* amorphous Si42Nb32Ge26 oxide: r2SCAN with HSE06's shift (remark: a learned potential made the glass) calculated optical band gap Eg from the Tauc plot 4.68 eV, index of refraction at 633 nm 1.711
* a-Ge-S-Te (40 at.% S and 17 at.% Te, balance Ge): r2SCAN with HSE06's shift (remark: a learned potential made the glass; this method failed a lab check: Tauc gap, between like materials) calculated optical band gap Eg from the Tauc plot 0.929 eV